Computed values

PBEsol gives the (N_i–V_Al) defect complex in IrAl in Pm-3m, no. 221 (remark: not checked against measurements; a lower pair with a displaced host atom isn't counted; only metastable, as the same atoms are lower as a pair) a formation energy relative to the most stable N site in the extreme Ir-rich limit, where a native defect has zero formation energy of 2.66 eV, a formation energy relative to the most stable N site in the extreme Al-rich limit, where a native defect has zero formation energy of 2.99 eV and a defect formation energy relative to the lowest-energy N site, with chemical potentials halfway between their extremes of 2.83 eV.